DFT results

Task: estimate the PBEsol result for double perovskite Br6Cs2NaY (+1.6% equibiaxial strain in (001), other strain components zero).
Answer: CBM effective mass 1.29 m_0

Q: What does OFR2 give for AlMg6Sn in P4/mmm, No. 123?
A: The formation enthalpy is -0.1 eV/atom.

Q: What does r²SCAN give for AgCu2Se4Ti in I-42m, No. 121?
A: The density of states within about 0.2 eV of the Fermi energy is 0.796 states/eV per atom.

Q: What does PBEsol give for CaFeGe2 in Cmcm, No. 63?
A: The net magnetic moment μ is 0.0 μB/atom.

Task: estimate the PBEsol result for CoHfScZn in P4mm, No. 99.
Answer: formation enthalpy -0.3 eV/atom

Task: estimate the r²SCAN result for YGe in P63/mmc (started as wurtzite).
Answer: cell volume per atom 32 Å³/atom

Task: estimate the HSEsol result for AgGa2PSe2 in I-4m2, No. 119 (biaxially strained by +0.5% in the (001) plane).
Answer: computed minimum direct band gap 1.156 eV

Task: estimate the r²SCAN result for BaAuSn in Pmmm.
Answer: density of states within about 0.2 eV of the Fermi energy 0.604 states/eV per atom